Calculated properties

Crystal; Symmetry; Functional; Result
HfZrGa; Fmmm; r2SCAN; "occupation n_4p per Ga atom 2.5; occupied Ga 4p band center relative to the Fermi level -2.22 eV"
Zr3NiRhAuAl3; P-6, no. 174; r2SCAN; "occupation n_5d per Au atom 9.5; occupied Au 5d band center relative to the Fermi level -5.73 eV; occupation n_3p per Al atom 2.4; occupied Al 3p band center relative to the Fermi level -3.07 eV"
CsNdZnTe3; Cmcm, no. 63; r2SCAN+rVV10; "occupation n_5p per Cs atom 6.0; occupied Cs 5p band center relative to the valence band maximum -8.43 eV; occupation n_5d per Nd atom 2.0; occupation n_3d per Zn atom 10; occupied Zn 3d band center relative to the valence band maximum -6.86 eV; occupation n_5s per Te atom 1.8"
C26H28Cl2N4O2RuS2; C2, no. 5; r2SCAN+rVV10; "occupation n_3p per Cl atom 5.1; occupied Cl 3p band center relative to the valence band maximum -4.18 eV"
ScZr2NiIr2Al3; Amm2, no. 38; r2SCAN; "occupation n_3d per Sc atom 1.8; occupied Sc 3d band center relative to the Fermi level -2.29 eV; occupation n_4d per Zr atom 3.0; occupied Zr 4d band center relative to the Fermi level -2.72 eV; occupation n_3d per Ni atom 8.9; occupied Ni 3d band center relative to the Fermi level -2.20 eV"
LaAg7Ga5; Imm2, no. 44; r2SCAN; "occupation n_4s per Ga atom 1.2; occupied Ga 4s band center relative to the Fermi level -6.85 eV; occupation n_4p per Ga atom 2.4; occupied Ga 4p band center relative to the Fermi level -3.77 eV"
La2Pd8As; Amm2, no. 38; r2SCAN; "occupation n_4s per As atom 1.5; occupied As 4s band center relative to the Fermi level -12.22 eV; occupation n_4p per As atom 3.5; occupied As 4p band center relative to the Fermi level -4.37 eV"
Gd4Si2O7Se3; I41/amd, no. 141; r2SCAN; "occupation n_2p per O atom 5.0; occupied O 2p band center relative to the valence band maximum -4.92 eV; occupation n_4p per Se atom 4.7; occupied Se 4p band center relative to the valence band maximum -1.75 eV"
NaPr2OsO6; P21/c, no. 14; r2SCAN; "occupation n_5d per Pr atom 1.2; occupied Pr 5d band center relative to the valence band maximum -3.83 eV; occupation n_5d per Os atom 5.2; occupied Os 5d band center relative to the valence band maximum -4.33 eV; occupation n_2p per O atom 4.9; occupied O 2p band center relative to the valence band maximum -3.35 eV"
Na2ZnSnO4; P2/m, no. 10; r2SCAN; "occupation n_2p per O atom 5.2; occupied O 2p band center relative to the valence band maximum -2.54 eV"
La4Ni2Ga5; P2/m, no. 10; r2SCAN; "occupation n_4s per Ga atom 1.1; occupied Ga 4s band center relative to the Fermi level -6.22 eV; occupation n_4p per Ga atom 2.1; occupied Ga 4p band center relative to the Fermi level -2.01 eV"
Na2TlCeI6; R3; r2SCAN+U; "occupation n_6s per Tl atom 2.0; occupied Tl 6s band center relative to the valence band maximum -3.96 eV; occupation n_6p per Tl atom 0.9; occupation n_5d per Ce atom 1.7; occupation n_4f per Ce atom 1.2; occupied Ce 4f band center relative to the valence band maximum -0.07 eV"
NiPd2Sn8; P-1, no. 2; r2SCAN; "occupation n_5p per Sn atom 2.4; occupied Sn 5p band center relative to the Fermi level -3.17 eV"
RbBaPaSe4; I4mm; r2SCAN+rVV10; "occupation n_4p per Rb atom 6.0; occupied Rb 4p band center relative to the valence band maximum -10.43 eV; occupation n_5p per Ba atom 6.0; occupied Ba 5p band center relative to the valence band maximum -13.22 eV; occupation n_6d per Pa atom 2.9; occupation n_5f per Pa atom 1.7"
Mg8Pd2Zn; Cm, no. 8; r2SCAN; "occupation n_4d per Pd atom 9.7; occupied Pd 4d band center relative to the Fermi level -3.25 eV; occupation n_3d per Zn atom 10; occupied Zn 3d band center relative to the Fermi level -7.54 eV"
BiAsO4; I41/amd; r2SCAN; "occupation n_6s per Bi atom 1.9; occupied Bi 6s band center relative to the valence band maximum -7.59 eV; occupation n_6p per Bi atom 1.1; occupied Bi 6p band center relative to the valence band maximum -4.13 eV; occupation n_4s per As atom 0.5; occupied As 4s band center relative to the valence band maximum -8.53 eV"